Q: What does HSE06 give for Au<sub>2</sub>Cs<sub>2</sub>SeTe [C2/m] (2/2 superlattice)?
A: The mean distance from Te to its 2 nearest neighbours is 2.592 Å and the mean distance from Se to its 2 nearest neighbours is 2.434 Å.